Crystal, Case, Functional, Remark, Segregation energy relative to the middle of the film (negative if favorable) [eV per N]
unsupported 6-cation-layer (111) slab cleaved from ferroelectric o-Hf0.5Zr0.5O2 (Pca21), "polar axis c, Hf and Zr in alternate planes, with 1 × (OH⁻ added on the positive face and H⁺ added on the negative face), doped with 2 N for O and 1 O vacancy per 45 Å² cell, dopants in the outermost cation layer at the polarization's negative face", r²SCAN+rVV10, this method missed its lab check; includes a lasting rearrangement of the host, -0.774